Formula & Functional & Remark & Result \\
\hline
reaction SiH2I2* → SiHI2* + H* on Si-terminated ZrSi2(021) (axes c < a < b) & harmonic transition-state theory on optB88-vdW//rev-vdW-DF2 & the same calculation in rev-vdW-DF2 missed its lab check on barriers; no saddle, as the path falls straight to the products; further bonds break past the saddle & decadic logarithm of the forward rate coefficient in s⁻¹ at 200 °C 11.2; decadic logarithm of the forward rate coefficient in s⁻¹ at 300 °C 11.4; decadic logarithm of the forward rate coefficient in s⁻¹ at 400 °C 11.5; log10 of the reverse rate constant in s⁻¹ at 300 °C, per site at unit coverages 1.4; log10 of the probability of reaction per surface impingement from the gas at 300 °C -0.1 \\
the reaction RuO(C6H6)* → Ru(C6H6)* + O* on Ru(10-15) & harmonic transition-state theory on optB88-vdW//rev-vdW-DF2 & the same calculation in rev-vdW-DF2 missed its lab check on barriers; a bond is so stretched that an adsorbate may be little more than its pieces; the barrier may be too low, as DFT didn't follow the whole path & decadic logarithm of the forward rate coefficient in s⁻¹ at 200 °C 10.9; decadic logarithm of the forward rate coefficient in s⁻¹ at 300 °C 11.3; decadic logarithm of the forward rate coefficient in s⁻¹ at 400 °C 11.6 \\
surface reaction Al(C2H5)3* + RhCl(CO)2* ⟶ Al(C2H5)3Cl* + Rh(CO)2* on the Al/Rh-terminated RhAl(110) slab & harmonic transition-state theory on RPBE//rev-vdW-DF2 & a lower path, on which other bonds change too, may exist & log10 k_fwd (s⁻¹ per site, unit coverages) at 200 °C 8.9; log10 k_fwd (s⁻¹ per site, unit coverages) at 300 °C 9.6; log10 k_fwd (s⁻¹ per site, unit coverages) at 400 °C 10.1; log10 of the reverse rate constant in s⁻¹ at 300 °C, per site at unit coverages 4.3 \\
the reaction Si2H6* + Cl* → SiH3SiH2* + HCl* on Si-terminated PtSi(011) (axes b < a < c) & harmonic transition-state theory on optB88-vdW//rev-vdW-DF2 & the same calculation in rev-vdW-DF2 missed its lab check on barriers; only an estimate, as no saddle converged & log10 k_fwd (s⁻¹ per site, unit coverages) at 200 °C 4.0; log10 k_fwd (s⁻¹ per site, unit coverages) at 300 °C 5.4; log10 k_fwd (s⁻¹ per site, unit coverages) at 400 °C 6.3; log10 of the reverse rate constant in s⁻¹ at 300 °C, per site at unit coverages 10.4 \\
H-transfer step from adsorbed CH2CCH2 to the Ir(111) surface, CH2CCH2* → CH2CCH* + H* & harmonic transition-state theory on rev-vdW-DF2 & this method missed its lab check on barriers & decadic logarithm of the forward rate coefficient in s⁻¹ at 200 °C 9.6; decadic logarithm of the forward rate coefficient in s⁻¹ at 300 °C 10.2; decadic logarithm of the forward rate coefficient in s⁻¹ at 400 °C 10.6; log10 of the reverse rate constant in s⁻¹ at 300 °C, per site at unit coverages 7.8; log10 of the probability of reaction per surface impingement from the gas at 300 °C 0.0 \\
Br-transfer step from adsorbed BHBr to the Mo(110) surface, BHBr* → BH* + Br* & harmonic transition-state theory on RPBE//rev-vdW-DF2 & - & decadic logarithm of the forward rate coefficient in s⁻¹ at 200 °C 10.3; decadic logarithm of the forward rate coefficient in s⁻¹ at 300 °C 10.7; decadic logarithm of the forward rate coefficient in s⁻¹ at 400 °C 10.9; log10 of the reverse rate constant in s⁻¹ at 300 °C, per site at unit coverages 4.0 \\
SiH2N(CH3)2(ads) → SiHN(CH3)2(ads) + H(ads) on Si-terminated CoSi2(111) & harmonic transition-state theory on rev-vdW-DF2 & this method missed its lab check on barriers & decadic logarithm of the forward rate coefficient in s⁻¹ at 200 °C 7.4; decadic logarithm of the forward rate coefficient in s⁻¹ at 300 °C 8.4; decadic logarithm of the forward rate coefficient in s⁻¹ at 400 °C 9.1; log10 of the reverse rate constant in s⁻¹ at 300 °C, per site at unit coverages 8.3 \\
*CH3CH → *CH3 + *CH on the Si-terminated (110) facet of Mo5Si3 & harmonic transition-state theory on rev-vdW-DF2 & this method missed its lab check on barriers & decadic logarithm of the forward rate coefficient in s⁻¹ at 200 °C -3.6; decadic logarithm of the forward rate coefficient in s⁻¹ at 300 °C -0.7; decadic logarithm of the forward rate coefficient in s⁻¹ at 400 °C 1.4; log10 of the reverse rate constant in s⁻¹ at 300 °C, per site at unit coverages -2.5 \\